Within r2SCAN meta-GGA, TaCo2ScO6 (R3) (remark: doubtful: the cells may be in different spin or electronic states, so their differences needn't come from the stated change) is found to have a highest spin moment of any atom of 2.409 μB.

SnHfSr2O6 (Fm-3m) (at 10 GPa) was studied in LAK, where its computed E_gap equals 5.80 eV.

Within SevenNet-l3i5 (machine-learned potential), NiTe (I4/m) is found to have a single-crystal elastic constant C44 of 27.80 GPa, a Poisson's ratio (Voigt–Reuss–Hill average) of 0.387, a longitudinal wave velocity of the polycrystalline aggregate of 3.621 km/s, a shear sound speed (polycrystalline) of 1.556 km/s and an elastic-constant Debye temperature TD of 193.6 K.

CrHfF6 (I4/mmm) (at 3 GPa) was studied in r2SCAN meta-GGA, where its highest spin moment of any atom equals 3.096 μB.

Within MACE-MPA-0+D3(BJ) (machine-learned potential), Zn4SSe2Te (P-4m2) is found to have a formation enthalpy of -0.63 eV/atom.

Cu3Ni2Co2 (Imm2) (at 8 GPa) was studied in EAM (force field), where its atomic volume equals 10.8 Å³/atom.

Within r2SCAN meta-GGA, ScWF6 (Fm-3m) is found to have a density of electronic states g(E) within roughly 0.2 eV on either side of the Fermi level of 1.465 states/eV per atom, a Voigt–Reuss–Hill shear modulus of 28.49 GPa, a Young's modulus E in the Hill approximation of 78.43 GPa, a single-crystal elastic constant C11 of 266.8 GPa, a single-crystal elastic constant C12 of 24.87 GPa and a single-crystal elastic constant C44 of 3.85 GPa.

Al2Zr5Si3 (R-3m) was studied in PET-OMat-S (machine-learned potential), where its Voigt–Reuss–Hill shear modulus equals 27.07 GPa, its Young's modulus E in the Hill approximation equals 74.01 GPa, its single-crystal elastic constant C11 equals 106.3 GPa, its single-crystal elastic constant C12 equals 86.12 GPa, its single-crystal elastic constant C13 equals 78.63 GPa and its single-crystal elastic constant C33 equals 138.5 GPa.